DFT results

optB88-vdW//rev-vdW-DF2 run on NH3* → NH2* + H* on N-precovered, Si-terminated NbSi2(10-12) (5.9 N/nm²), surface cell area 1.53 nm² (remark: the same calculation in rev-vdW-DF2 missed its lab check on clean surfaces' barriers; the surface itself rearranges; the layer rearranges into a lower form than its reference; an adsorbed state may be short-lived; the layer has a lower arrangement that the search missed; counts from the reactant's rearranged layer; the top may be too high, as its layer is in a higher form than the reactant's) finished: ETS − EIS, with the adsorbed reactant as initial state = 1.17 eV
PBEsol on HSE06 geometries run on zinc-blende GaAs [F-43m], Ir on Ga's site, charge +1, spin 1/2, about C3v symmetry, nucleus: As with 4 Ga at 2.45 to 2.46 Å, 6.22 Å from the atom with the most spin, mean of 3 alike (remark: sensitive to the k-mesh) finished: spin-up minus spin-down electron count in the atom's Voronoi cell = 0.018 electrons
optB88-vdW//rev-vdW-DF2 run on scission of surface-bound Ru(C2H5)Cl(CO)3 into surface-bound RuCl(CO)3 and C2H5 on the Al/Ru termination of RuAl(110) (remark: the same calculation in rev-vdW-DF2 missed its lab check; a ligand is bound by another atom than usual) finished: ETS − EIS, with the adsorbed reactant as initial state = 1.60 eV
LAK on r²SCAN geometries run on In-Ga-Zn oxide (amorphous, 1:3:6 metal atomic ratio), Ga atom (bonded to 4 O; 2.92 Å from the defect) at an O vacancy holding one H (charge -1; as H on metal; the missing O was bonded to 1 In, 1 Ga and 2 Zn; nearest metals Zn at 1.6 Å, Zn at 1.8 Å, Ga at 2.2 Å, In at 2.3 Å and Zn at 2.6 Å) (remark: such values missed their lab check; a learned potential made the glass; it may ionize in a larger cell; metals trap two of the electrons, and in HSE06 such forms are almost never as stable as charge +1; the sign means little, as η is near 1) finished: gallium-71 quadrupolar coupling C_Q = -13.6 MHz
r2SCAN run on diffusion of the interstitial F in bulk θ-CuAl2 (remark: this method missed its lab check) finished: Em = 0.26 eV
PBEsol on HSE06 geometries run on hexagonal La2O3 [P-3m1, #164], (F_O–Hf_La) defect complex, defect charge -1, S = 1/2, O position (6 × La, d_avg = 2.73 Å), ~C1 point symmetry (remark: the cell is far too small for this state) finished: total spin population on the F atoms = 0.00 electrons, total spin population on the Hf atoms = 0.01 electrons, total spin population on the La atoms = 0.58 electrons, total spin population on the O atoms = 0.41 electrons
r²SCAN on r²SCAN+rVV10 geometries run on glassy SrTiO3, reaction Ti-O + NH3 → Ti-NH2 + H-O of one molecule with one Ti-O bond, one site chosen for a low-lying TS, bond length 1.77 Å, attacked Ti neighbors: 5 O, leaving O neighbors: 1 Ti + 3 Sr, angles to the bond: 91°, 100°, 147° (remark: barely checked against measurements; a learned potential made the glass; other bonds change too; probably about 0.2 eV too low, to judge by coupled cluster on molecules; the search is unsure in glasses with a metal; includes the molecule's move from another atom, where it may react more easily; the attacked bond doesn't fully break) finished: barrier height from the molecule's lowest-energy configuration adjacent to the bond = 0.31 eV
r²SCAN on rescaled PBEsol geometries run on Co [P6_3/mmc, #194], freestanding (0001) thin film (t = 1.19 nm), 6 layers of atoms, upper face decorated with ordered oxygen adatoms (9.6 nm⁻²), J ∥ [11-20], T = 300 K (remark: not checked against measurements) finished: ballistic electrical conductance per unit transverse length = 11.4 G₀/nm, specific ballistic conductance Gb/A = 0.736 ×10¹⁵ S/m², Sharvin conductance per unit area relative to the bulk value = 0.694, ratio of electrical conductivity to that of the bulk for a common constant relaxation time = 0.564, G↑/(G↑ + G↓) in the ballistic limit (↑ = majority spin) = 46 %
DD-r²SCAN run on rutile (TiO2), Hg_Ti center, spin-polarized, total moment 0 μB at charge state 0 and 1 μB at charge state -1, not the lowest-energy structure but a metastable one at charge state 0 (remark: one charge is never the lowest (negative U); depends on the cell's size) finished: E(1-/0) - E_VBM = 0.81 eV, E_CBM - E(1-/0) = 2.66 eV
r²SCAN ΔSCF run on amorphous In-Ga-Zn oxide (In:Ga:Zn = 3:1:1), Zn atom (with a share of the trapped electrons; neighbours O at 1.91, 1.97 and 2.05 Å; nearest metal In at 2.52 Å; 4.36 Å from the defect) at interstitial H (charge -1; as a hydroxyl; nearest metals In at 2.4 Å, In at 2.7 Å, In at 2.7 Å, In at 3.0 Å and Ga at 3.2 Å) (remark: not checked against measurements; a learned potential made the glass; the structure isn't a minimum in HSE06; it may ionize in a larger cell; metals trap two of the electrons, and in HSE06 such forms are almost never as stable as charge +1; without the cell's charged background, about 0.2 eV higher per unit of positive charge) finished: Zn 2p BE shift vs. mean Zn BE of the defect-free film = -0.34 eV
DD-PBE0 on HSE06 geometries run on C [Fd-3m, #227], (Al_C–Be_C) defect complex, charge +1, spin 1, about C3v symmetry, nucleus: Al with 1 Be at 1.94 Å and 6 C at 1.96 to 2.14 Å, part of the defect, 1.96 Å from the atom with the most spin finished: quadrupole coupling constant CQ(²⁷Al) = -6.80 MHz, spin-up minus spin-down electron count in the atom's Voronoi cell = 0.090 electrons
scalar-relativistic r²SCAN run on Os–Tl pair (neutral atoms, isolated), pair energy minus the sum of the isolated-atom energies, lowest state found (remark: not checked against measurements) finished: interaction potential at an internuclear distance of 1 Å = 351.8 eV, interaction potential at an internuclear distance of 1.1 Å = 224.4 eV
PBEsol on HSE06 geometries run on wurtzite GaN, Re_Ga center, charge +3, spin 1/2, about Cs symmetry, nucleus: Ga with 4 N at 1.91 to 2.08 Å, 3.25 Å from the atom with the most spin, mean of 2 alike (remark: the isotropic part lacks core polarization) finished: isotropic hyperfine parameter a(⁶⁹Ga) = 81.4 MHz, b(⁶⁹Ga) (axial hf term, A∥ = a + 2b) = 6.44 MHz
PBEsol on r²SCAN geometries run on MoN [Pnma], Hf migration by the vacancy mechanism, on Mo's site, paired with a vacancy of Mo, axes b < c < a (remark: not checked against measurements; the perfect host can distort, which makes this less sure; a structure wasn't relaxed in its final electronic state) finished: solute–vacancy binding enthalpy at 0 K (positive when the pair is bound) = 0.34 eV
PBEsol run on single hafnium adatom at a close-packed step of V(110) (remark: the same calculation in r2SCAN+rVV10 missed its lab check on barriers) finished: hop barrier on the terrace at the top of the step = 0.101 eV, Ea for hopping along the step foot = 0.212 eV, activation energy for hopping down over the step edge, starting at the upper edge = 1.306 eV, Ehrlich–Schwoebel barrier for hopping (step-descent saddle energy minus terrace saddle energy) = 1.336 eV, Eex for descent of the step (from the upper edge) = 0.292 eV, step-edge (Ehrlich–Schwoebel) barrier for interlayer exchange, descent saddle minus terrace saddle = 0.322 eV
HSE06 on r²SCAN geometries run on In-Ga-Zn oxide (amorphous, 2:1:2 metal atomic ratio), O atom (bonded to 1 In and 2 Zn; 2.98 Å from the defect) at interstitial H (charge -1; as H on metal; nearest metals In at 1.8 Å, Zn at 1.9 Å, Ga at 2.7 Å, Zn at 2.8 Å and In at 3.6 Å) (remark: such values missed their lab check; a learned potential made the glass; usually not the lowest form at this charge; includes a lasting rearrangement of the glass) finished: ¹⁷O C_Q = 5.67 MHz